formula, space group, system, theory, remark, result
Na2Y14RhO14I14Br5, P-1, Ca on Y's site, "the study of a defect (r2SCAN, along one configuration coordinate)", -, acceptor emission bandwidth at RT 0.30 eV; Huang-Rhys factor of the defect 12.6
Li2MgSe2SiTe2, P1, -, r2SCAN+rVV10, -, calculated energy gap 2.49 eV
YPtAl, Pnma, (112) surface, DFT-r2SCAN, -, γ_surf 1.47 J/m2
Mo3O8Zr, P-3m1, -, DFT-r2SCAN, -, G 109 GPa; Young modulus 279 GPa
CuHf2N4Sc(01-12) surface, P-3m1, -, DFT-r2SCAN, -, γ_surf 1.47 J/m2
HgSe4Ta28Te4, I4/mmm, -, r2SCAN+rVV10, -, atomic volume 19.7 Å³ per atom
AgBrCsKTe, Cmc21, -, r2SCAN+rVV10, -, atomic volume 37.1 Å³ per atom
As2Cl2La3, R-3m, -, r2SCAN+D4, -, G 18 GPa; Young modulus 45 GPa
Cr2GaO5, Cmcm, -, r2SCAN+rVV10, -, net magnetic moment μ 0.62 μB per atom
Al2AsS(0001) surface, P-3m1, -, DFT-r2SCAN, -, γ_surf 0.03 J/m2
beta-AsLi3O4(010) surface, -, -, r2SCAN+rVV10, -, γ_surf 0.65 J/m2
Cd8Cu15GaPbSi7Te32, P1, -, HSEsol, -, heat of formation -0.26 eV atom⁻¹
Y2Si3, Cmcm, (111) surface, DFT-r2SCAN, -, γ_surf 0.94 J/m2
Ca7K2, P-3m1, -, r2SCAN+rVV10, -, atomic volume 47.1 Å³ per atom
K6FeSb5S12, C2, -, DFT-HSE06, -, calculated energy gap 1.93 eV
Ac3GeSe2(105) surface, Immm, -, DFT-r2SCAN, -, work function Φ 2.45 eV
CrMn5RhIr5Pd, I4mm, -, DFT-r2SCAN, -, bulk modulus B 207 GPa
Zn3Re4O17, P-3m1, -, DFT-r2SCAN, -, atomic volume 19.0 Å³ per atom
ordered Sn0.5Ge0.5Se, R3m, -, optB86b-vdW, -, net magnetic moment μ 0.00 μB per atom
sulvanite-type Cu3S4Ta(100) surface, -, -, DFT-r2SCAN, -, IP 4.77 eV
Mn2Ti3O8, P4332, (100) surface, DFT-r2SCAN, -, γ_surf 0.99 J/m2
GeMg35Mn4O40, Cm, -, "r2SCAN+U, without spin-orbit coupling, at 300 K", -, electron DOS mass 8.20 m₀; hole density-of-states effective mass 14.73 m₀
β-K2SO4-type MoO4Rb2(111) surface, -, -, DFT-PBEsol, perhaps lowered by a distortion, γ_surf 0.22 J/m2
CeMgN6Zr3(10-1) surface, P21/m, -, DFT-r2SCAN, -, γ_surf 1.61 J/m2